Computed values

compound	symmetry	case	functional	remark	result
4H-SiC	P63mc	H on C's site, 4H polytype, quasi-cubic (k) C site, charge +1, H relaxed off the site, no free-carrier scattering, 1e20 defects/cm³, averaged over directions	r2SCAN + T-matrix and Boltzmann transport	this method missed its lab check on dopants that give free carriers; the defect's scattering is probably a little low	κL (300 K, boundary MFP 20 nm) 23.4 W/(m·K); κL (300 K, boundary MFP 100 nm) 44.9 W/(m·K); κL (300 K, boundary MFP 1000 nm) 66.6 W/(m·K)
surface decomposition of SiClF₃* to SiClF₂* + F* on the Si termination of CoSi₂(111)	-	-	rev-vdW-DF2	not checked against measurements	reaction energy with each species adsorbed separately -0.48 eV
short-circuited Al(001)/KNbO₃(001)/Al(001) capacitor with a tetragonal P4mm film	-	16 cation planes thick, ending in NbO2 below and KO above, fcc Al strained to fit the film, abrupt single-domain model, polarized toward the top interface, planes counted from the interface that the polarization points away from	r2SCAN+rVV10	not checked against measurements; an electrode reconstructed	out-of-plane polar cation–anion displacement δz in cation plane 1 0.27 Å; out-of-plane polar cation–anion displacement δz in cation plane 2 0.19 Å; out-of-plane polar cation–anion displacement δz in cation plane 3 0.20 Å; out-of-plane polar cation–anion displacement δz in cation plane 4 0.12 Å; out-of-plane polar cation–anion displacement δz in cation plane 5 0.17 Å; out-of-plane polar cation–anion displacement δz in cation plane 6 0.09 Å
the gas-phase reaction AlEt2Cl + HF → AlEtFCl + C2H6	-	-	transition-state theory on ωB97M-V//PBE0-D3(BJ)	not checked against measurements; the reactants first form a complex; the barrier from the reactants' complex may be much higher	log10(k_obs/s⁻¹) under pseudo-first-order conditions, 100 Pa co-reactant, 200 °C 4.9; log10(k_obs/s⁻¹) under pseudo-first-order conditions, 100 Pa co-reactant, 300 °C 4.5; log10(k_obs/s⁻¹) under pseudo-first-order conditions, 100 Pa co-reactant, 400 °C 4.3
amorphous SiO₂ network	-	one HCl molecule, at one supercell's bottleneck, ringed by 9 Si and 9 O atoms and centred 2.05 Å from the nearest atom of the empty host, with a closest H–O contact of 1.70 Å	transition-state theory on r2SCAN+rVV10	not checked against measurements; a learned potential made the glass; may hold only below about 10^5 Pa; uncertain by an order of magnitude or more; a real film may be far more permeable	log10 permeability coefficient (mol m⁻¹ s⁻¹ Pa⁻¹) for that cell at 25 °C, dilute gas -37.6
RuAl(110) (clean surface)	-	N atom (in N2; bonded to N, and to Ru of the surface) of reacted N2O (split into N2 (on Ru) and O (on Al and Ru)), coverage = 1.00/nm2	r2SCAN+rVV10	other products may be lower	N-N bond distance 1.11 Å; d(N–Ru_surf) 1.96 Å; vertical position with respect to the top non-H surface atom prior to adsorption 2.1 Å
OH-terminated amorphous Al₂O₃ (7.2 OH nm⁻²)	-	dichlorodimethylsilane adsorbed, supercell area of 1.11 nm²	r2SCAN+rVV10	not checked against measurements; one patch of a glass that a learned potential made; the slab has a lower form	adsorption energy for molecular (undissociated) adsorption, negative if favourable -0.94 eV
c-BAs	-	C-for-B substitution (C_{B}), +1 charge state, 1 × 10²⁰ defects per cm³, excluding phonon scattering by free carriers	HSE06 (partly with r2SCAN force constants) + T-matrix and Boltzmann transport	the same calculation in r2SCAN missed its lab check on dopants that give free carriers	κL (300 K, boundary MFP 20 nm) 24.6 W/(m·K); κL (300 K, boundary MFP 100 nm) 102 W/(m·K); κL (300 K, boundary MFP 1000 nm) 423 W/(m·K)
elementary step AlH(CH₃)₂* → Al(CH₃)₂* + H* at the Al/Ni-terminated (110) surface of NiAl	-	-	rev-vdW-DF2	this method puts whole depositions too far uphill	reaction energy with each species adsorbed separately -0.10 eV
tetragonal calcium copper silicide CaCu₂Si₂	I4/mmm	single-crystalline, specularity parameter p = 0, average over crystal orientations	RPBE + a Boltzmann size-effect model	not checked against measurements; its bulk resistivity comes from a calculation that missed its lab check	electrical resistivity at T = 295 K for a square cross-section interconnect line with 5 nm width 34.7 micro-ohm cm; electrical resistivity at T = 295 K for a square cross-section interconnect line with 10 nm width 21.9 micro-ohm cm; electrical resistivity at T = 295 K for a square cross-section interconnect line with 20 nm width 15.4 micro-ohm cm; electrical resistivity at T = 295 K for a square cross-section interconnect line with 50 nm width 11.6 micro-ohm cm
gas-phase ligand exchange between MoCl₅ and SiH(CH₃)₃ to form MoHCl₄ and SiCl(CH₃)₃	-	-	r2SCAN-D4//ωB97X-D3(BJ)	not checked against measurements	enthalpy barrier at 298 K with respect to the free reactants on the doublet potential energy surface 19.2 kJ/mol
melt-quenched amorphous InGaZnO₄ (quench rate 270 K/ps)	-	O atom (bonded to 3 In and 1 Zn at 2.05 to 2.22 Å), quenched structure 4, no defects	r2SCAN	such values missed their lab check; a learned potential made the glass	¹⁷O C_Q 1.66 MHz; ηQ 0.68
aqueous cleavage of the Si-Si bond of SiH(OH)-SiH2 in the ring SiH(OH)(SiH2)4 (a cluster model of amorphous silicon) by HF	-	extra explicit waters: 3, etchant: 1 M, mechanism: associative	ωB97M-V/C-PCM//B3LYP-D4	this method missed its lab check; in ωB97M-V/SMD it lies below a neighboring minimum, so is no barrier from that side	Gibbs free energy change at 25 °C from the isolated reactants to the third transition state (transfer of hydrogen) 58.0 kJ/mol
bare Si(100), with buckled dimers (p(2×2))	-	N atom (in C4H10N; bonded to 2 C, and to Si of the surface) of reacted SiH3(NEt2) (split into SiH3 (on Si) and C4H10N (on Si)), coverage 0.85 per nm²	r2SCAN ΔSCF on r2SCAN+rVV10 geometries	its lab check passed, but had no case like this; other products may be lower	EB(N 1s) (adsorbate-free surface E_vac = 0, calibrated to one experimental line) 402.97 eV
elementary step cyclo[CH₂CH₂CH₂CHCH]* → cyclo[CH₂CH₂CHCHCH]* + H* on the Mo(321) surface	-	-	rev-vdW-DF2	not checked against measurements	reaction energy with each species adsorbed separately -0.59 eV
reaction RuO(dmpd)* → Ru(dmpd)* + O* on Ru(0001)	-	dmpd: 2,4-dimethylpentadienyl	rev-vdW-DF2	this method missed its lab check; the barrier may be far too high, as the path may not begin at the reactant's lowest pose	activation energy from the adsorbed reactant 0.36 eV
indium gallium oxide (amorphous, 1 In per 5 Ga)	-	In atom (bonded to 5 O; 3.94 Å from the defect) at an O vacancy holding two H (charge +2; as one H on metal and a hydroxyl; the missing O was bonded to 1 In and 3 Ga; nearest metals Ga at 1.9 Å, Ga at 2.2 Å, Ga at 2.3 Å, In at 2.5 Å and Ga at 3.6 Å)	HSE06 on r2SCAN geometries	such values missed their lab check, which had only other elements; a learned potential made the glass	indium-115 quadrupolar coupling C_Q 342 MHz
tetragonal CuAl₂ intermetallic	I4/mcm	unsupported Ø 0.49 nm nanowire with [110] axial orientation, made, 11-atom Al₇Cu₄ repeat unit, axial transport at 300 K	PBEsol on rescaled r2SCAN geometries	not checked against measurements; partly reconstructed from the ideal cut	ballistic-limit conductance (chemical potential shift Δμ = -0.2 eV) 2.63 G₀; ballistic-limit conductance (chemical potential shift Δμ = -0.1 eV) 2.08 G₀; ballistic-limit conductance (chemical potential shift Δμ = +0.1 eV) 2.02 G₀; ballistic-limit conductance (chemical potential shift Δμ = +0.2 eV) 2.39 G₀
one Pd adatom on unsupported graphene with one missing C atom, under 6% biaxial tension	-	at the top of the penetration barrier	r2SCAN+rVV10	-	out-of-plane distance from the centre plane of the sheet 0.00 Å; QB(Pd) 0.37 e; Hirshfeld spin population of Pd, N↑ − N↓ 0.00 Bohr magnetons; total spin moment M_tot 0 Bohr magnetons; shortest Pd-C distance 1.87 Å; E_def of the sheet 0.29 eV
gaseous PO2(OH)	-	name: hydroxodioxophosphorus	binary-encounter-Bethe (BEB) theory on Hartree-Fock orbitals with an ωB97M-V threshold	not checked against measurements	total EI cross section (200 eV) 5.69 Å²; total EI cross section (500 eV) 3.59 Å²; total EI cross section (1000 eV) 2.24 Å²
Al	Fm-3m	Pt on Al's site	r2SCAN	the same calculation in PBEsol missed its lab check	defect relaxation volume -5.0 Å^3; rate of change of formation energy with (111) in-plane biaxial tensile strain 34 meV/%; strain coefficient of the formation energy for uniaxial stress along [100], tension positive 10 meV/%
gas-phase reaction SiEt(NMe2)3 → SiEt(NMe2)2 + NMe2	-	-	ωB97M(2)//PBE0-D3(BJ)	not checked against measurements	bond dissociation enthalpy (BDE) at 298 K 413.0 kJ/mol
added lithium atom in amorphous SiO₂ with OH/Si = 1/6	-	charge state +1, averaged over cells	RPA on r2SCAN's orbitals	not checked against measurements; the glass is a bond-switching model; from 1 of 3 cells	ΔEm relative to r2SCAN for migration 10 Å from the lowest site 0.05 eV
beta-Si₃N₄	-	Pt-for-Si substitution (Pt_{Si}), q = -4, Pt displaced from the lattice site after relaxation	r2SCAN	-	minimum platinum–nitrogen separation within the combined coordination environment of Pt and its starting site 2.05 Å; k_stretch(Pt–N) for the N closest to Pt among those adjacent to it or to its initial site 15.4 eV/Å²; distance r(Pt–N) to the 2nd nearest of the N atoms adjacent to Pt or to its site before relaxation 2.06 Å; spring constant for stretching between platinum and the 2nd closest nitrogen atom adjacent to it or to its initial position 11.6 eV/Å²; minimum platinum–silicon separation within the combined coordination environment of Pt and its starting site 2.26 Å; k_stretch(Pt–Si) for the Si closest to Pt among those adjacent to it or to its initial site 12.4 eV/Å²